DFT results

| Compound | Space group | Method | E_f [eV/atom] |
|---|---|---|---|
| Sc2PtCu2 | I4/mmm | PBEsol | -0.64 |